{"compound": "non-crystalline Si3N4 with 4.3 surface NH2 and 4.3 surface NH per square nanometer", "system": "MoCl5 adsorbed on a full inhibitor layer of CF3C2H4SH (bound by CF3C2H4SH + NH2* → C3H4SF3* + NH3; 3.4 per nm²), less one molecule per cell,, cell footprint 1.16 nm²", "method": "transition-state theory on optB88-vdW//r2SCAN+rVV10", "remark": "not checked against measurements; one patch of a glass that a learned potential made; the reference layer relaxed to a lower form; the slab has a lower form; with estimated vibrations", "activation energy for molecular desorption from the Arrhenius equation at 400 °C [eV]": 1.15, "lg(k_des/s⁻¹), molecular desorption, T = 250 °C": 7.2, "lg(k_des/s⁻¹), molecular desorption, T = 400 °C": 9.7, "lg(k_des/s⁻¹), molecular desorption, T = 550 °C": 11.2}
{"compound": "zirconium nitride (ZrN)", "space_group": "Fm-3m, no. 225", "method": "DFT (r2SCAN)", "Bader charge of Zr (on the site beside 6 N) [e]": 1.97, "Bader charge of N (on the site beside 6 Zr) [e]": -1.97}
{"compound": "wurtzite Ga0.75Sc0.25N with Gd on 4.17% of the cation sites", "system": "stress-free, one quasi-random Ga34Sc12Gd2N48 cell, uniform polarization reversal through the layered hexagonal structure", "method": "r2SCAN+rVV10", "remark": "this method missed its lab check; real films switch at far lower fields", "theoretical intrinsic coercivity from the steepest slope of the polarization-reversal path, forward [MV/cm]": 23.9, "backward intrinsic coercive field (maximum-slope estimate from the switching path) [MV/cm]": 23.7}
{"compound": "unsupported 5-cation-layer (111) slab cleaved from ferroelectric o-Hf0.5Zr0.5O2 (Pca21)", "system": "polar axis c, Hf and Zr in alternate planes, at +1.5% biaxial strain, with 1 × (OH⁻ added on the positive face and H⁺ added on the negative face) per 47 Å² cell", "method": "LDA on r2SCAN+rVV10 geometries", "remark": "not checked against measurements", "γ_surf (mean of both faces, relative to the equally strained crystal and free H2O at 0 K) [J/m2]": 1.2, "energy relative to the bulk monoclinic (P21/c) phase without strain and free H2O at 0 K [meV per cation]": 436.0, "excess energy of the equally strained parent bulk over the zero-strain bulk monoclinic polymorph (P21/c) [meV per cation]": 79.2, "E(products) − E(reactants) per pair of charges put on the faces when the bare slab takes up H2O [eV]": -2.124}
{"compound": "a-InGaZnO4 obtained at a quenching rate of 270 K ps⁻¹", "system": "O atom (bonded to 3 Ga; 3.38 Å from the defect) at an O vacancy (charge 0; the missing O was bonded to 1 In, 1 Ga and 2 Zn; nearest metals Zn at 1.8 Å, Ga at 1.9 Å, In at 2.0 Å, Zn at 2.5 Å and Zn at 3.7 Å)", "method": "LAK on r2SCAN geometries", "remark": "such values missed their lab check; a learned potential made the glass", "¹⁷O quadrupole coupling C_Q (eQV_zz/h) [MHz]": 4.34}
{"compound": "YGa6", "space_group": "P4/nbm", "system": "r2SCAN structure", "method": "hybrid DFT (HSE06)", "Sharvin conductance per unit area through the (001) plane [×10¹⁵ S/m²]": 0.191, "Sharvin conductance per unit area through the (100) plane [×10¹⁵ S/m²]": 0.306, "Sharvin conductance per unit area through the (110) plane [×10¹⁵ S/m²]": 0.351, "Sharvin conductance per unit area through the (101) plane [×10¹⁵ S/m²]": 0.274, "Sharvin conductance per unit area through the (111) plane [×10¹⁵ S/m²]": 0.315}
{"compound": "iPrOH adsorbed on hydroxylated monoclinic HfO2(-111), with 2.3 terminal OH and 2.3 bridging OH per nm²", "system": "non-dissociative adsorption, θ = 0.76 nm⁻²", "method": "r2SCAN+rVV10", "shortest bond length between an O atom of the adsorbate and an Hf atom of the surface [Å]": 2.27, "shortest H···acceptor distance in an O-H···O hydrogen bond from the adsorbate [Å]": 1.63, "largest O-H bond length change, adsorbed minus free molecule [Å]": 0.044, "largest C-O bond length change, adsorbed minus free molecule [Å]": 0.019}
{"compound": "O vacancy in an W(110)/monoclinic HfO2(010)/W(110) stack", "system": "N = 9.4×10¹³ cm⁻², m-HfO2 site coordinated to 3 Hf, 4.2 Å from the electrode's outermost plane at interface 1", "method": "DFT (r2SCAN)", "remark": "one site in one model", "Bader charge transfer from defect to electrode, in electrons gained by the electrode": 0.00, "nearest Hf-Hf distance spanning the vacancy [Å]": 3.32}
{"compound": "Cl⁺ fragment ion production via e⁻ + SiHFCl2 → SiHFCl + Cl⁺ + 2e⁻ in the gas phase", "method": "B2GP-PLYP-D3(BJ)//ωB97X-D3(BJ)", "remark": "not checked against measurements", "thermochemical reaction threshold ΔE(0 K) [eV]": 17.68}
{"compound": "α-cristobalite SiO2(101) surface with 4.9 single silanols/nm²", "system": "etch step (*NH)(*O)2SiF + HF(g) + H2O(g) → (*NH)(*O)SiF2 + *OH + H2O(g) (HF breaking the Si-O back bond, with H2O as the proton's relay; NH in place of one of the site's O neighbours), computational cell spanning 1.63 nm² in the surface plane", "method": "transition-state theory on HSE06-D3(BJ)//r2SCAN+rVV10 with a ωB97M-V cluster correction", "remark": "r2SCAN+rVV10 missed its lab check on barriers; the products lie above the transition state", "base-10 logarithm of the first-order rate constant in s⁻¹ for reaction of the adsorbed reactant at 25 °C": -8.4, "base-10 logarithm of the first-order rate constant in s⁻¹ for reaction of the adsorbed reactant at 250 °C": 0.1, "base-10 logarithm of the first-order rate constant in s⁻¹ for reaction of the adsorbed reactant at 600 °C": 4.7}
{"compound": "copper atom replacing molybdenum in a free-standing 2H-MoSe2 monolayer", "method": "hybrid DFT (HSE06)", "remark": "such sites, shapes and spins missed their lab check", "net spin magnetic moment (q = +1) [Bohr magnetons]": 4, "shortest Cu–Se bond length, charge state +1 [Å]": 2.48, "Bader charge on Cu (q = +1) [e]": 0.46, "net spin magnetic moment (q = 0) [Bohr magnetons]": 5, "shortest Cu–Se bond length, charge state 0 [Å]": 2.52, "Bader charge on Cu (q = 0) [e]": 0.50}
{"compound": "aqueous cleavage of the Si-O bond of Si(OH)3-OPO(OH)2 (a cluster model of phosphosilicate glass) by HF with H3O⁺", "system": "associative mechanism, 3 additional explicit waters, preformed etchant complex at 1 mol/L", "method": "ωB97M-V/SMD//B3LYP-D4", "remark": "this method missed its lab check", "ΔGPC relative to isolated reactants (T = 25 °C) [kJ mol⁻¹]": -28.0}
{"compound": "clean (110) facet of W", "system": "tetrakis(dimethylamido)hafnium adsorbed on a full inhibitor layer of hexafluoroacetylacetone (enol) (bound by Hhfac → C5HO2F6* + ½ H2; 2.0 per nm²), cell footprint 1.48 nm²", "method": "r2SCAN+rVV10", "nearest-neighbour distance from the molecule's H to surface W [Å]": 2.30, "z(Hf, precursor) − z(top heavy atom, undisturbed layer) [Å]": 1.7, "total Bader charge of the adsorbed molecule [e]": 0.27}
{"compound": "pristine Cu(111) compared to a-SiO2 with a surface OH density of 4.1 per nm²", "system": "initial uptake of HfI4 after the inhibitor acetylacetone (enol) (100 Pa; a layer with a one-molecule gap in each cell wherever it stays), p_precursor = 10 Pa", "method": "transition-state theory on rev-vdW-DF2//r2SCAN+rVV10 (no better than guessing on published processes)", "remark": "this method missed its lab check on sticking probabilities; first steps on ideal surfaces, not a film's selectivity; one patch of a glass that a learned potential made; the reference surface relaxed to a lower form; the slab has a lower form; this approach missed its lab check on selectivity; uptake on Cu(111) may be too high", "lg of the substrate-to-substrate uptake rate ratio, Cu(111) divided by SiO2, T = 150 °C": 0.0, "lg of the substrate-to-substrate uptake rate ratio, Cu(111) divided by SiO2, T = 250 °C": 0.0, "lg of the substrate-to-substrate uptake rate ratio, Cu(111) divided by SiO2, T = 350 °C": -0.8}
{"compound": "amorphous In-Ga oxide (In:Ga = 1:1)", "system": "In atom (with a share of the trapped electrons; neighbours O at 2.14, 2.16 and 2.17 Å; nearest metal Ga at 2.67 Å; 3.5 Å from the defect) at interstitial H (charge -1; as a hydroxyl; nearest metals Ga at 2.4 Å, Ga at 2.5 Å, In at 2.7 Å, In at 2.7 Å and Ga at 2.7 Å)", "method": "LAK on r2SCAN geometries", "remark": "such values missed their lab check, which had only other elements; a learned potential made the glass; metals trap two of the electrons, and in HSE06 such forms are almost never as stable as charge +1; includes a lasting rearrangement of the glass", "C_Q (e²qQ/h) of ¹¹⁵In [MHz]": -423, "asymmetry parameter η of the electric field gradient tensor": 0.48}
{"compound": "amorphous Al2O3 surface with an OH density of 7.2 nm⁻²", "system": "reaction O-H* + AlMe2(OiPr) → O-AlMe2* + iPrOH (AlMe2(OiPr) = isopropoxodimethylaluminium) at a full inhibitor layer of bis(dimethylamino)dimethylsilane (bound by SiMe2(NMe2)2 + H* → SiC4H12N* + C2H7N; 1.8 per nm²), 1.11 nm² supercell, gas pressure 10 Pa", "method": "transition-state theory on ωB97M-V//r2SCAN+rVV10", "remark": "not checked against measurements; one patch of a glass that a learned potential made; the slab has a lower form; with estimated vibrations", "log10(net TOF / s⁻¹) at 150 °C, without competing reactions": -3.5, "log10(net TOF / s⁻¹) at 250 °C, without competing reactions": 0.0, "log10(net TOF / s⁻¹) at 350 °C, without competing reactions": 1.0}